According to r2SCAN+U, BaYCuCoO₅ (P4/nmm) has a mean Bader charge (Ba) of 1.58 e, a mean Bader charge (Y) of 2.25 e, a mean Bader charge (Cu) of 1.11 e, a mean Bader charge (Co) of 1.58 e and a mean Bader charge (O) of -1.30 e.